Computed values

compound, space group, functional, resistivity ρ at 300 K [μΩ·cm]
ScNiSi3, "Cmmm, #65", r2SCAN, 24.0
CsCl-type IrAl, -, r2SCAN, 3.2